Task: estimate the HSE06-D3(BJ)//r2SCAN+rVV10 with a ωB97M-V cluster correction result for the reaction O-H* + TiF4 → O-TiF3* + HF (first ligand exchange) on α-cristobalite SiO2(101) at a hydroxyl coverage of 4.9 nm⁻² (one OH per silanol Si) (simulation box cross-sectional area: 1.63 nm2) (remark: r2SCAN+rVV10 missed its lab check on barriers).
Answer: reaction barrier with respect to the adsorbed initial state 0.90 eV, TS energy relative to isolated reactants -0.20 eV, E_a,rev (from adsorbed products) 0.63 eV and overall activation energy (maximum energy increase from any state to any later state, including desorption) 0.93 eV

Q: What does PBEsol on rescaled r2SCAN geometries give for a free-standing 0.27 nm thick (11-20) film of Ru in P63/mmc (2 atomic layers, 300 K, current along [0001]) (remark: not checked against measurements; functionals differ widely on its moments)?
A: The ballistic Landauer conductance per width is 3.92 G₀/nm, the area-normalized ballistic conductance is 1.13 ×10¹⁵ S/m², the per-area ballistic conductance ratio (G/A)/(G/A)_bulk is 0.667 and the electrical conductivity normalized to the bulk value for the same constant relaxation time is 0.217.

Task: estimate the transition-state theory on optB88-vdW//r2SCAN+rVV10 result for the reaction [C5H6N]* + Ru(tmm)(CO)3 → [C5H6N]Ru(tmm)(CO)2* + CO (Ru(tmm)(CO)3 = tricarbonyl(trimethylenemethane)ruthenium) at a full inhibitor layer of pyridine (bound by pyridine + H* → C5H6N*; 1.4 per nm²) on amorphous TiO2 surface with an OH density of 4.1 nm⁻² (1.46 nm² supercell, gas pressure 10 Pa) (remark: not checked against measurements; a product has no bond to the surface, and might desorb; from a constrained structure, not a true saddle; one patch of a glass that a learned potential made; other bonds change too; the reference layer relaxed to a lower form; with estimated vibrations).
Answer: log10 of the net turnover frequency in s⁻¹ at 150 °C, neglecting competing reactions -19.0, log10 of the net turnover frequency in s⁻¹ at 250 °C, neglecting competing reactions -15.5 and log10 of the net turnover frequency in s⁻¹ at 350 °C, neglecting competing reactions -13.0

Task: estimate the r2SCAN on r2SCAN+rVV10 geometries result for the reaction Si-O + HF → Si-F + H-O of one molecule with one Si-O bond in a-Zn2SiO4 (for a representative 1.61 Å bond between the Si under attack (bound to 4 O) and the leaving-group O (bound to 1 Si and 2 Zn, at 130° and 139° to the bond)) (remark: the same calculation in r2SCAN+rVV10 missed its lab check on reaction energies; a learned potential made the glass; other bonds change too; the search is unsure in glasses with a metal; the molecule splits at another bond first; the attacked bond doesn't fully break).
Answer: energy of the product minus that of the free molecule plus the empty glass -0.12 eV